formula, method, remark, 0 K thermochemical threshold energy [eV]
gas-phase dissociative ionization e⁻ + ZrCl4(SMe2) → ZrCl3(SMe2)⁺ + Cl + 2 e⁻, PBE0-D3(BJ)//ωB97X-D3(BJ), not checked against measurements, 10.76
gas-phase electron-impact dissociative ionization PI3 + e⁻ → I⁺ + PI2 + 2e⁻, CCSD(T)//ωB97X-D3(BJ), not checked against measurements, 12.03